| Formula | Space group | Case | Method | Surface formation energy with respect to the bulk and H2 molecules [J/m2] |
|---|---|---|---|---|
| zinc-blende Si0.5Ge0.5(1 1 0) | - | 11.9 Å film with H-terminated surfaces | GGA-PBE | 0.222 |
| hexagonal-diamond Ge | P63/mmc | (11-20) surface, 16.2 Å film, hydrogen-capped | GGA-PBE | 0.327 |